Compound, Space group, Functional, Bulk modulus [GPa]
Ga4Al3P6As, R3m, PET-OMat-S (machine-learned potential), 76
Au2Al2GeO6, C2/m, SevenNet-l3i5 (machine-learned potential), 136
RbCaLuF6, P-6, r²SCAN, 81
RbIrS2, P63/mmc, HSE06, 77